{"formula": "adsorbed Ni(CH2CHCH2) on NiSi(111) (mixed Ni/Si termination, 13.0 Si/nm² preadsorbed)", "case": "A = 1.16 nm²", "xc": "rev-vdW-DF2", "shortest bond from adsorbate Ni to surface Si [Å]": 2.30, "shortest bond from adsorbate Ni to surface Ni [Å]": 2.71, "shortest bond from adsorbate C to surface Si [Å]": 1.95, "longest C-H bond length within the adsorbate [Å]": 1.10, "longest C-C bond length within the adsorbate [Å]": 1.49, "Ni-C bond length within the adsorbate [Å]": 2.16}
{"formula": "Ni(cyclo[CCHCHCHCH]) adsorbed on Si-terminated NiSi2(111)", "xc": "rev-vdW-DF2", "remark": "some starts fell apart, so it may be short-lived", "shortest bond from adsorbate Ni to surface Si [Å]": 2.35, "shortest bond from adsorbate Ni to surface Ni [Å]": 2.40, "shortest bond from adsorbate C to surface Si [Å]": 1.87, "longest Ni-C bond length within the adsorbate [Å]": 2.12, "longest C-C bond length within the adsorbate [Å]": 1.44}
{"formula": "Ni(cyclo[CCHCHCHCH]) adsorbed on Ni-terminated δ-Ni2Si(100) (axes b < a < c)", "xc": "rev-vdW-DF2", "shortest bond from adsorbate Ni to surface Si [Å]": 2.29, "shortest bond from adsorbate Ni to surface Ni [Å]": 2.53, "shortest bond from adsorbate C to surface Ni [Å]": 2.09, "Ni-C bond length within the adsorbate [Å]": 1.88, "longest C-C bond length within the adsorbate [Å]": 1.47}